rev-vdW-DF2 predicts that the SiHF/Ir(100) adsorption system has a shortest Si–Ir bond length between adsorbate and surface of 2.38 Å, a fluorine–silicon bond length in the adsorbate of 1.61 Å and a silicon–hydrogen bond length in the adsorbate of 1.49 Å.